compound; space group; case; functional; lowest optical phonon at the zone centre (negative if imaginary) [cm⁻¹]
InAlO3; R3c; +2.25% biaxial strain in the (0001) plane, other dimensions held; SevenNet-0 (machine-learned potential); 130.5
wurtzite gallium arsenide; -; under 1 GPa pressure; SevenNet-l3i5 (machine-learned potential); 61.71